First-principles data

Crystal & Space group & System & Method & Ionization potential [eV] \\
\hline
ordered Al$_{0.25}$Ga$_{0.75}$N(010) surface & #8 & 6.3 Å slab & GGA-PBEsol & 5.94 \\